DFT results

Compound, Space group, Functional, n-type DOS effective mass [m0], Effective conduction band density of states (300 K) [per cm³], Energy difference between the first and second conduction bands [eV], mh* [m0], Density of states effective mass of holes [m0], Effective valence band density of states (300 K) [per cm³]
CsCa(N3)3·H2O, P-1, r2SCAN meta-GGA, 4.4, 2.3e+20, 0.18, 7.1, 7.1, 4.7e+20